Simulation summary

formula; space group; method; remark; result
rhombohedral La2 Mg1 Mn1 O6; R-3; HSE06 hybrid DFT; -; "HSE06 frequency of the strongest IR mode 376 cm-1; maximum IR mode intensity calculated with HSE06 2123 km/mol per formula unit; HSE06 total integrated infrared absorption intensity per unit volume 81.39 km/mol per Å³; HSE06 intensity of the strongest IR band as a share of the total IR intensity 23 %; frequency of the highest optical mode at Γ calculated with the HSE06 hybrid functional, neglecting LO–TO splitting 735 cm-1"
cubic C3 Sc4; I-43d; HSE06 hybrid DFT; with a line 97% as strong at 336 cm⁻¹; HSE06 frequency of the strongest IR mode 494 cm-1